Computed values

At the DFT-HSE06 level, Y replacing Al adjacent to an O monovacancy in corundum (aluminium oxide) (lowest-energy configuration for each charge state) (remark: the supercell may bias an open shell's anisotropy; not checked against measurements) shows a transition level above the valence band top at a hydrostatic volume change of -1.5% (+1/0) of 4.296 eV, a transition level above the valence band top at a hydrostatic volume change of +1.5% (+1/0) of 4.301 eV, a transition level above the valence band top at -2% biaxial strain in the (001) plane (+1/0) of 4.265 eV, a transition level above the valence band top at +2% biaxial strain in the (001) plane (+1/0) of 4.148 eV, a transition level above the valence band top at -1% strain under uniaxial stress along [100] in the most favourable orientation (+1/0) of 4.305 eV and a transition level above the valence band top at +1% strain under uniaxial stress along [100] in the most favourable orientation (+1/0) of 4.281 eV.